First-principles data

When TiNb2Pt (Ama2) is calculated with optB88-vdW, the electronic density of states near the Fermi level (within about 0.2 eV) is 0.742 states/eV per atom.
We ran r2SCAN meta-GGA on ordered In0.5Al0.25Ga0.25S (Cm) and found that its atomic volume is 24.0 Å³ per atom.